* RbCs2As2Cl9 (space group #164): r2SCAN+rVV10 net magnetization 0.00 Bohr magnetons per atom
* Re2NiBa4O12 (space group #160): DFT (r2SCAN) (remark: the magnetic order is undecided) net magnetization 0.11 Bohr magnetons per atom
* Sr5Au2O8 (space group I4/mmm): DFT (r2SCAN) net magnetization 0.00 Bohr magnetons per atom
* SrK2P4O12 (space group #82): DFT (r2SCAN) net magnetization 0.00 Bohr magnetons per atom
* Al2GaFe5 (space group #139): OFR2 net magnetization 0.62 Bohr magnetons per atom
* HgAs (space group P-3m1): optB86b-vdW net magnetization 0.00 Bohr magnetons per atom
* AuRh2Ce (space group #225): DFT (r2SCAN) net magnetization 0.00 Bohr magnetons per atom
* URbI6 (space group #148): r2SCAN+rVV10 net magnetization 0.00 Bohr magnetons per atom
* ZnBeS2 (space group R3m): HSE06+D3 net magnetization 0.00 Bohr magnetons per atom
* Al6Sr5 (space group #187): DFT (r2SCAN) net magnetization 0.00 Bohr magnetons per atom
* W17CrSe36 (space group #187): HSE06+D3 (remark: the magnetic order is undecided) net magnetization 0.00 Bohr magnetons per atom
* Ba24Te15SeO72 (space group #156): DFT (r2SCAN) net magnetization 0.00 Bohr magnetons per atom
* high-pressure clinoenstatite (magnesium metasilicate): r2SCAN+U net magnetization 0.00 Bohr magnetons per atom
* Sn4Cu8Ca3 (space group #186): DFT (r2SCAN) net magnetization 0.00 Bohr magnetons per atom
* SrRb2Br4 (space group #55): DFT (r2SCAN) net magnetization 0.00 Bohr magnetons per atom
* Ti4SiBi2 (space group #140): DFT (r2SCAN) (remark: the magnetic order is undecided) net magnetization 0.00 Bohr magnetons per atom
* Nb5Se4 (space group I4/m): DFT (r2SCAN) net magnetization 0.00 Bohr magnetons per atom
* chalcopyrite silver aluminum telluride: DFT (r2SCAN) net magnetization 0.00 Bohr magnetons per atom
* ordered Hg0.2Cd0.8Se (space group #160): r2SCAN+rVV10 net magnetization 0.00 Bohr magnetons per atom
* AgCO2 (silver oxalate) (space group #14): DFT (r2SCAN) net magnetization 0.00 Bohr magnetons per atom
* MgCdGe2P4 (space group I-4): r2SCAN+rVV10 net magnetization 0.00 Bohr magnetons per atom
* InPt3Mg2 (space group #65): DFT (r2SCAN) net magnetization 0.00 Bohr magnetons per atom
* Ni3B (trinickel boride) (space group #62): DFT (r2SCAN) net magnetization 0.00 Bohr magnetons per atom
* Sn4C2O12P2 (space group #14): DFT (r2SCAN) net magnetization 0.00 Bohr magnetons per atom